DFT results

## CsWBr6 (R3m, No. 160)
r2SCAN+U+rVV10 results
W local moment: 0.75 Bohr magnetons

## Mg3Ag2Zn (Cmmm, No. 65)
DFT (r2SCAN) results
average Bader volume per Mg atom: 6.3 Å³
average Bader volume per Ag atom: 30.1 Å³
average Bader volume per Zn atom: 27.5 Å³

## SbPO2Cl6 (P21/c, No. 14)
r2SCAN+rVV10 results
Sb 5s electron count per atom (filled states): 1.1
Sb 5s-band center vs. VBM (occupied states): -10.16 eV
Sb 5p electron count per atom (filled states): 1.3
Sb 5p-band center vs. VBM (occupied states): -4.40 eV
P 3p electron count per atom (filled states): 1.3
P 3p-band center vs. VBM (occupied states): -5.61 eV

## CoSnF6·6H2O (P-1, No. 2)
r2SCAN+U+rVV10 shifted to the HSE06 gap results
refractive index at 589 nm for light polarized at 35° to a: 1.41
n (λ = 589 nm, E at 34° to c): 1.42
n (λ = 589 nm, E at 58° to c): 1.44